DFT-r2SCAN run on antipolar orthorhombic (Pbca) HfO2 with Ce on 6.25% of the cation sites, clamped to the polar phase's (001) plane at +3% biaxial strain, in its own lowest orientation, one quasi-random Hf30Ce2O64 cell (remark: not checked against measurements) finished: smallest pseudocubic lattice constant = 4.918 angstrom, middle pseudocubic lattice parameter = 5.210 angstrom, pseudocubic long-axis length = 5.426 angstrom
RPBE//rev-vdW-DF2 run on CH3CHCH2 adsorbed on Si-terminated IrSi(011) (axes b < a < c) precovered with 15.3 Si per nm², 1.57 nm² cell (remark: the same calculation in rev-vdW-DF2 missed its lab check on clean surfaces; the surface itself rearranges; the layer is metastable) finished: adsorbate binding energy (negative = attractive) = -1.02 eV, change in adsorption energy relative to the clean surface (positive = weaker binding) = -0.77 eV